Computed values

When substitutional Zn on the Hg site in cubic mercuric fluoride (1 in 16) is calculated with HSEsol, the theoretical widest gap near the Fermi level is 2.762 eV and the theoretical gap between filled and empty levels is 2.762 eV.

When substitutional W on the Bi site in BiLuSr2O6 [R-3, No. 148] (1 in 4) is calculated with revTPSS, the theoretical widest gap near the Fermi level is 1.924 eV and the theoretical gap between filled and empty levels is 0.000 eV.

We ran DFT-HSE06 on TiCaGeO5 [C2/c, No. 15] and found that its theoretical widest gap near the Fermi level is 4.517 eV and its theoretical gap between filled and empty levels is 4.517 eV.

We ran DD-RSH-CAM on the neutral N vacancy in CaSrNI [P6_3mc, No. 186] (32-atom cell) and found that its theoretical widest gap near the Fermi level is 0.814 eV, its theoretical gap between filled and empty levels is 0.788 eV, its net spin moment of the cell is 1 μB and its largest spin moment on one atom is 0.071 μB.

We ran DFT-HSE06 on ilmenite-type ZnTiO3 [R-3] and found that its theoretical widest gap near the Fermi level is 4.753 eV and its theoretical gap between filled and empty levels is 4.753 eV. Measurements on it find a band gap of 3.1 eV.

When Hf substituting for V in Rb2AgVSe4 [Fddd] (1 in 4) is calculated with DFT-HSE06, the theoretical widest gap near the Fermi level is 2.046 eV and the theoretical gap between filled and empty levels is 0.000 eV.

We ran DD-RSH-CAM on the neutral Y vacancy in BiYO2F2 [P-4m2, No. 115] (24-atom cell) (remark: doubtful) and found that its theoretical widest gap near the Fermi level is 2.668 eV.

We ran HSE06+D3(BJ) on Ga5CdIn2Se6S2 [R3m, No. 160] (close pair) and found that its theoretical widest gap near the Fermi level is 1.383 eV and its theoretical gap between filled and empty levels is 1.383 eV.

When neutral interstitial H in PdIrBaO6 [P312, No. 149] (27-atom cell) is calculated with r²SCAN0, the theoretical widest gap near the Fermi level is 2.256 eV, the theoretical gap between filled and empty levels is 2.256 eV, the net spin moment of the cell is 8 μB and the largest spin moment on one atom is 1.379 μB.

When substitutional Ba on the Rb site (next to 2 Br and 4 Cl) in ordered RbCl0.75Br0.25 [I4/mmm, No. 139] (1 in 16) is calculated with DFT-HSE06 (remark: doubtful: the k-mesh, or the interpolation on it, may be too coarse), the theoretical widest gap near the Fermi level is 5.346 eV and the net spin moment of the cell is 1 μB.

We ran HSE06@PBE on neutral Cl on the P site in TlBa2PCl2 [P-6m2, No. 187] (24-atom cell) and found that its theoretical widest gap near the Fermi level is 0.817 eV and its theoretical gap between filled and empty levels is 0.525 eV.

We ran DFT-HSE06 on MgCd2SeTe2 [Imm2] and found that its theoretical widest gap near the Fermi level is 1.808 eV and its theoretical gap between filled and empty levels is 1.808 eV.

When substitutional Ta on the Hf site (site 4 of 4) in ordered HfS1.5Se0.5 [P3m1, No. 156] (1 in 12) is calculated with HSE06+D3(BJ), the theoretical widest gap near the Fermi level is 0.653 eV and the theoretical gap between filled and empty levels is 0.000 eV.

We ran DFT-PBEsol on substitutional P on the O site (4-fold site) in orthorhombic calcium metagermanate perovskite (1 in 24) and found that its theoretical widest gap near the Fermi level is 0.800 eV and its theoretical gap between filled and empty levels is 0.800 eV.

We ran GAM on TaAg3SSe3 [R3m, No. 160] and found that its theoretical widest gap near the Fermi level is 1.696 eV and its theoretical gap between filled and empty levels is 1.696 eV.

We ran HSE06+D3(BJ) on substitutional As on the Te site (site 1 of 2) in W3S4Te2 [Cm, No. 8] (1 in 6) and found that its theoretical widest gap near the Fermi level is 1.182 eV and its theoretical gap between filled and empty levels is 0.000 eV.